HfZr2S4Se2 (P-3m1, no. 164) by TASK -> strong optical absorption onset E_onset at 10 μm⁻¹ 2.156 eV, R(589 nm) 32.91 %, refractive index at 589 nm 3.651, extinction coefficient κ (λ = 589 nm) 0.371, refractive index at 193 nm 2.442, extinction coefficient κ (λ = 193 nm) 1.710
Li9NTe3 (Pm-3m, no. 221) by LAK -> strong optical absorption onset E_onset at 10 μm⁻¹ 4.207 eV, R(589 nm) 16.72 %, refractive index at 589 nm 2.383, extinction coefficient κ (λ = 589 nm) 0.000, refractive index at 193 nm 2.057, extinction coefficient κ (λ = 193 nm) 2.259
Na5InF8 (I-4) by r2SCAN -> strong optical absorption onset E_onset at 10 μm⁻¹ 6.447 eV, R(589 nm) 3.002 %, refractive index at 589 nm 1.419, extinction coefficient κ (λ = 589 nm) 0.000, refractive index at 193 nm 1.627, extinction coefficient κ (λ = 193 nm) 0.147
BaSrTl2I6 (R3, no. 146), ε_[0001] = +1.5%, uniaxial by PBEsol -> strong optical absorption onset E_onset at 10 μm⁻¹ 3.611 eV, R(589 nm) 15.43 %, refractive index at 589 nm 2.294, extinction coefficient κ (λ = 589 nm) 0.000, refractive index at 193 nm 1.376, extinction coefficient κ (λ = 193 nm) 1.415
Mg3BN3 (P4/mmm, no. 123), (001)-plane biaxial strain: +1% by PBEsol -> strong optical absorption onset E_onset at 10 μm⁻¹ 3.248 eV, R(589 nm) 16.23 %, refractive index at 589 nm 2.342, extinction coefficient κ (λ = 589 nm) 0.114, refractive index at 193 nm 2.316, extinction coefficient κ (λ = 193 nm) 1.033
Tl2RbAsF6 (Fm-3m, no. 225), in the unit cell of Cs2RbAsF6 by HSE06 -> strong optical absorption onset E_onset at 10 μm⁻¹ 6.534 eV, R(589 nm) 6.060 %, refractive index at 589 nm 1.653, extinction coefficient κ (λ = 589 nm) 0.000, refractive index at 193 nm 2.275, extinction coefficient κ (λ = 193 nm) 0.077
Sc2Ge2O5 (P-3m1, no. 164) by GW (G0W0@r²SCAN) -> strong optical absorption onset E_onset at 10 μm⁻¹ 1.696 eV, R(589 nm) 21.88 %, refractive index at 589 nm 2.667, extinction coefficient κ (λ = 589 nm) 0.458, refractive index at 193 nm 2.502, extinction coefficient κ (λ = 193 nm) 2.007
Li2O (Pnma, no. 62) by HSE06 -> strong optical absorption onset E_onset at 10 μm⁻¹ 7.843 eV, R(589 nm) 5.928 %, refractive index at 589 nm 1.644, extinction coefficient κ (λ = 589 nm) 0.000, refractive index at 193 nm 1.873, extinction coefficient κ (λ = 193 nm) 0.000; vs experiment: Li2O (Fm-3m): refractive index = 1.644 (at 589.3 nm, 293 K)
ZnCu2GeSe4 (I-4) by SOGGA -> strong optical absorption onset E_onset at 10 μm⁻¹ 1.162 eV, R(589 nm) 26.82 %, refractive index at 589 nm 2.899, extinction coefficient κ (λ = 589 nm) 0.803, refractive index at 193 nm 1.978, extinction coefficient κ (λ = 193 nm) 2.122
HgZn7S6Se2 (P3m1) by HSE06 -> strong optical absorption onset E_onset at 10 μm⁻¹ 3.776 eV, R(589 nm) 19.69 %, refractive index at 589 nm 2.595, extinction coefficient κ (λ = 589 nm) 0.033, refractive index at 193 nm 3.107, extinction coefficient κ (λ = 193 nm) 1.284
KBaHgSb (P4/nmm, no. 129) by N12-SX -> strong optical absorption onset E_onset at 10 μm⁻¹ 1.526 eV, R(589 nm) 43.76 %, refractive index at 589 nm 3.837, refractive index at 193 nm 1.336, extinction coefficient κ (λ = 193 nm) 1.795
CaGe3Te4 (Pm, no. 6) by GW (G0W0@r²SCAN) -> strong optical absorption onset E_onset at 10 μm⁻¹ 1.179 eV, R(589 nm) 52.05 %, refractive index at 589 nm 4.309, extinction coefficient κ (λ = 589 nm) 2.786, refractive index at 193 nm 1.099, extinction coefficient κ (λ = 193 nm) 2.031
Rb4TaNb3N8 (P-4, no. 81), in the unit cell of K4TaNb3N8 by PBEsol -> strong optical absorption onset E_onset at 10 μm⁻¹ 2.574 eV, R(589 nm) 26.34 %, refractive index at 589 nm 3.108, extinction coefficient κ (λ = 589 nm) 0.000, refractive index at 193 nm 2.045, extinction coefficient κ (λ = 193 nm) 1.394
AuC6F5 (Cmcm, no. 63) by LC-ωPBE -> strong optical absorption onset E_onset at 10 μm⁻¹ 8.682 eV, R(589 nm) 5.471 %, refractive index at 589 nm 1.611, extinction coefficient κ (λ = 589 nm) 0.000, refractive index at 193 nm 1.768, extinction coefficient κ (λ = 193 nm) 0.000
NaHS (P4/nmm) by HSE06+D3 -> strong optical absorption onset E_onset at 10 μm⁻¹ 5.107 eV, R(589 nm) 7.052 %, refractive index at 589 nm 1.723, extinction coefficient κ (λ = 589 nm) 0.000, refractive index at 193 nm 2.283, extinction coefficient κ (λ = 193 nm) 0.266
MgCs2SiTeSe3 (Cm) by r2SCAN -> strong optical absorption onset E_onset at 10 μm⁻¹ 3.464 eV, R(589 nm) 15.96 %, refractive index at 589 nm 2.331, extinction coefficient κ (λ = 589 nm) 0.000, refractive index at 193 nm 2.021, extinction coefficient κ (λ = 193 nm) 1.952